Calculated properties

- Sr2Pt2Al3 in No. 12: DFT (r2SCAN) incompressibility 75 GPa
- CeY2Cd9 in No. 71: PET-OMat-S (machine-learned potential) incompressibility 52 GPa
- ordered Sn0.5Si0.25Ge0.25 in No. 186: GFN1-xTB (tight binding) incompressibility 69 GPa
- MoRh6Ga in No. 123: hybrid DFT (HSE06) incompressibility 277 GPa
- ordered Mg0.5Hg0.5O in No. 15: DFT (PBEsol) incompressibility 99 GPa
- YSc5C2 in No. 12: DFT (r2SCAN) incompressibility 71 GPa
- Ti3MoRh in No. 63: PET-MAD-S 1.6 (machine-learned potential) incompressibility 147 GPa
- Ti5C2N3 in No. 71: DFT (r2SCAN) incompressibility 283 GPa
- Mg3Zn3S5Se in No. 8: PET-OMat-S (machine-learned potential) incompressibility 59 GPa
- Ba2SrAu3O6 in C2/m: MACE-MPA-0 (machine-learned potential) incompressibility 44 GPa
- ordered Ta0.5Nb0.5Mo5 in No. 12: DFT (PBEsol) incompressibility 268 GPa
- WMoCrC3 in P3m1: DFT (PBEsol) incompressibility 377 GPa
- Li2PbMnCl6 in No. 148: DFT (PBEsol) incompressibility 29 GPa
- LuMn2C2 in No. 70: MACE-MPA-0 (machine-learned potential) incompressibility 224 GPa
- ordered Mg0.6Zn0.4 in No. 71: DFT (LDA) incompressibility 56 GPa
- Mo2Ru3Ni in P3m1: DFT (PBEsol) incompressibility 293 GPa
- B5P2AsSb2 in No. 5: DFT (PBEsol) incompressibility 135 GPa
- TaNb3N4 in Imm2: PET-OMAD-S (machine-learned potential) incompressibility 301 GPa
- TaCrN in No. 157: DFT (PBEsol) incompressibility 298 GPa
- Ag2HgGeS3Te in No. 8: DFT (PBEsol) incompressibility 48 GPa
- CaP2 in No. 11: DFT (PBEsol) (remark: doubtful: the cells may differ in a second way, such as a distortion that only some of them made, so their differences needn't come from the stated change) incompressibility 56 GPa
- TaW2Mo in No. 225: PET-OMAD-S (machine-learned potential) incompressibility 260 GPa
- Hf2CoN2 in I4/mmm: DFT (r2SCAN) incompressibility 267 GPa
- ordered Ga0.25Al0.75As0.75Sb0.25 in No. 156: DFT (PBEsol) incompressibility 65 GPa
- double perovskite Ca2CoTeO6: DFT (PBEsol) incompressibility 148 GPa
- Pt10PbGeP2 in No. 139: PET-OMat-S (machine-learned potential) incompressibility 181 GPa
- Ba2Sn2S3O3 in No. 69: SevenNet-l3i5 (machine-learned potential) incompressibility 77 GPa
- SrScAs in No. 129: DFT (PBEsol) incompressibility 24 GPa
- NiAgAl3 in No. 160: DFT (PBEsol) incompressibility 108 GPa
- CuAuAg3 in C2/c: EAM (force field) incompressibility 124 GPa
- CaMgB8 in No. 31: MACE-MPA-0 (machine-learned potential) incompressibility 164 GPa
- Fr3RbCu3Ag in Fmmm: DFT (PBEsol) incompressibility 11 GPa